First-principles data

When BiPS4 (bismuth tetrathiophosphate) in Ibca is calculated with r²SCAN+rVV10, without spin-orbit coupling, averaged at 300 K, over all directions, the avg. mh* is 2.32 m_0. When CdCaSe2 in P-4m2 is calculated with r²SCAN+rVV10, without spin-orbit coupling, averaged at 300 K, over all directions, the avg. mh* is 3.11 m_0. We ran r²SCAN, without spin-orbit coupling, averaged at 300 K, over all directions on Ti3SnO8 in Immm and found that its avg. mh* is 1.94 m_0. When CdSiN2 in Pna2_1 is calculated with r²SCAN, averaged at 300 K, over all directions, the avg. mh* is 1.08 m_0. When MgIn2Te4 (magnesium indium telluride) in I-4 is calculated with r²SCAN+rVV10, without spin-orbit coupling, averaged at 300 K, over all directions, the avg. mh* is 0.74 m_0. When LiSr2ReN4 in P21/m is calculated with r²SCAN+rVV10, without spin-orbit coupling, averaged at 300 K, over all directions, the avg. mh* is 1.98 m_0. When Zn35MnO36 in P3m1 is calculated with r²SCAN, without spin-orbit coupling, averaged at 300 K, over all directions, the avg. mh* is 9.71 m_0. We ran r²SCAN+rVV10, averaged at 300 K on LuGaO3 in P63cm and found that its avg. mh* is 6.05 m_0.